## monoclinic potassium silver rhenium oxide KAgRe$_{2}$O$_{8}$ (space group C2/m, #12)
r2SCAN meta-GGA results
electron density of states mass: 5.4 m_e
effective density of conduction states at 300 K: 3.1e+20 per cm³
distance to the next conduction band: 0.30 eV
hole mass: 11 m_e
hole density of states mass: 16 m_e
effective density of valence states at 300 K: 1.6e+21 per cm³

## triclinic Sb(CH$_{3}$)(N$_{3}$)$_{2}$ (space group P$\bar{1}$, #2)
r²SCAN+rVV10 results
electron density of states mass: 5.4 m_e
effective density of conduction states at 300 K: 3.1e+20 per cm³
distance to the next conduction band: 0.20 eV
hole mass: 2.1 m_e
hole density of states mass: 3.6 m_e
effective density of valence states at 300 K: 1.7e+20 per cm³

## triclinic FeS$_{6}$F$_{2}$ (space group P$\bar{1}$, #2)
r²SCAN+rVV10 results
electron density of states mass: 2.0 m_e
effective density of conduction states at 300 K: 7.3e+19 per cm³
distance to the next conduction band of its spin: 0.38 eV
hole mass: 12 m_e
hole density of states mass: 14 m_e
effective density of valence states at 300 K: 1.3e+21 per cm³

## tetragonal Rb$_{3}$TiOF$_{5}$ (space group I4mm, #107)
r2SCAN meta-GGA results
electron density of states mass: 17 m_e
effective density of conduction states at 300 K: 1.7e+21 per cm³
distance to the next conduction band: 0.67 eV
hole mass: 12 m_e
hole density of states mass: 20 m_e
effective density of valence states at 300 K: 2.2e+21 per cm³